Computed values

| formula | system | functional | cell length a [Å] | mean dopant–neighbour distance over the 7 closest atoms [Å] | change in average atomic volume [%] |
|---|---|---|---|---|---|
| epsilon-FeSi-type NiSi | point defect In_Si, dopant: In, 12.5% | GGA-PBE | 4.595 | 2.610 | 5.124 |